1. NaZrTi6N8 [Fm-3m]: r2SCAN meta-GGA density 5.32 g/cm³, cohesive energy 6.25 eV/atom, states at Fermi level 0.329 per eV per atom
2. GaAl2GeSiAs3 [R3m]: r2SCAN meta-GGA density 4.15 g/cm³, energy above competing phases 22 meV/atom, cohesive energy 3.80 eV/atom
3. Fe2Sc3Ga2O10 [R-3m]: r2SCAN meta-GGA density 4.78 g/cm³, energy above competing phases 34 meV/atom, cohesive energy 5.97 eV/atom
4. Gd2IrTe [Pnma]: r²SCAN+rVV10 density 10.16 g/cm³, cohesive energy 5.87 eV/atom, states at Fermi level 0.20 per eV per atom
5. Ti2W2AlC3 [P63/mmc]: r2SCAN meta-GGA density 9.26 g/cm³, cohesive energy 6.93 eV/atom, states at Fermi level 0.335 per eV per atom
6. LiCdScS3 [R-3m]: r²SCAN+rVV10 density 3.38 g/cm³, energy above competing phases 247 meV/atom, cohesive energy 4.11 eV/atom, states at Fermi level 0.29 per eV per atom
7. YNb3O6 [R-3]: r2SCAN meta-GGA density 5.25 g/cm³, energy above competing phases 136 meV/atom, cohesive energy 6.90 eV/atom
8. Th5Sn3 [P63/mcm]: r2SCAN meta-GGA density 10.06 g/cm³, energy above competing phases 10 meV/atom, cohesive energy 5.49 eV/atom, states at Fermi level 0.55 per eV per atom
9. Sr3C4Te [C2/m]: r2SCAN meta-GGA density 3.85 g/cm³, energy above competing phases 28 meV/atom, cohesive energy 5.36 eV/atom
10. Ca3PbCdS5 [Cm]: r2SCAN meta-GGA density 4.27 g/cm³, energy above competing phases 44 meV/atom, cohesive energy 4.22 eV/atom
11. Tl3Al5O12 [Ia-3d]: r2SCAN meta-GGA density 7.12 g/cm³, cohesive energy 5.24 eV/atom
12. Pb5Ta4O15 [P-3c1]: r2SCAN meta-GGA density 10.23 g/cm³, energy above competing phases 42 meV/atom, cohesive energy 6.07 eV/atom
13. Sm2RhCu [P21/m]: r2SCAN meta-GGA density 8.71 g/cm³, energy above competing phases -15 meV/atom, states at Fermi level 0.68 per eV per atom
14. PbCu15Cd8GaSi7Te32 [P1]: HSEsol density 5.91 g/cm³, energy above competing phases 44 meV/atom
15. ZnIn2(P2S6)2 [P2]: r²SCAN+rVV10 density 3.22 g/cm³, energy above competing phases 1 meV/atom, cohesive energy 3.56 eV/atom
16. ZnAuF7 [Imma]: r²SCAN+rVV10 density 5.14 g/cm³, energy above competing phases 23 meV/atom, cohesive energy 2.80 eV/atom
17. K2Ga7Te [R-3m]: r²SCAN+rVV10 density 4.06 g/cm³, energy above competing phases 45 meV/atom, cohesive energy 2.87 eV/atom, states at Fermi level 0.21 per eV per atom
18. Mg3AsN [Imma]: r2SCAN meta-GGA density 3.63 g/cm³, energy above competing phases -35 meV/atom, cohesive energy 3.46 eV/atom
19. Nb4O5N3 [Cm]: r2SCAN meta-GGA density 5.08 g/cm³, energy above competing phases 64 meV/atom, cohesive energy 6.66 eV/atom, states at Fermi level 0.07 per eV per atom
20. YSnS2I [Pnma]: r²SCAN+rVV10 density 4.49 g/cm³, energy above competing phases 77 meV/atom, cohesive energy 4.49 eV/atom
21. AgHg4Cd6InTe6Se6 [P1], no spin: r²SCAN+rVV10 density 6.49 g/cm³, cohesive energy 2.43 eV/atom
22. CsScO2 [R-3m]: r2SCAN meta-GGA density 5.40 g/cm³, energy above competing phases 121 meV/atom, cohesive energy 5.39 eV/atom
23. Ca2ZnGe2O7 [P-421m]: r2SCAN meta-GGA density 4.10 g/cm³, energy above competing phases 29 meV/atom, cohesive energy 5.13 eV/atom
24. BaCuGa [P4/nmm]: r2SCAN meta-GGA density 5.05 g/cm³, cohesive energy 3.20 eV/atom
25. NaBaPd [Pnma]: r2SCAN meta-GGA density 4.99 g/cm³, energy above competing phases 70 meV/atom, cohesive energy 2.73 eV/atom, states at Fermi level 0.30 per eV per atom
26. SrGdScZrS6 [Pmc21]: r2SCAN meta-GGA density 4.33 g/cm³, energy above competing phases 67 meV/atom, cohesive energy 5.46 eV/atom
27. Ag15Cd8Ge8BCSe31 [P1]: HSEsol density 5.84 g/cm³
28. BeMoN2 [R3m]: r2SCAN meta-GGA density 6.28 g/cm³, energy above competing phases -76 meV/atom, cohesive energy 5.66 eV/atom
29. PtAl3 [Pnma]: r2SCAN meta-GGA density 7.06 g/cm³, cohesive energy 4.82 eV/atom, states at Fermi level 0.241 per eV per atom
30. TiTaSi2 [P21/m]: GGA-PBEsol density 8.04 g/cm³, energy above competing phases 55 meV/atom, states at Fermi level 0.52 per eV per atom
31. LaPd2Sn [P2/m]: r2SCAN meta-GGA density 8.73 g/cm³, cohesive energy 4.71 eV/atom, states at Fermi level 0.548 per eV per atom
32. perovskite CaNbO3: r2SCAN meta-GGA density 4.92 g/cm³, energy above competing phases 62 meV/atom, cohesive energy 6.47 eV/atom, states at Fermi level 0.33 per eV per atom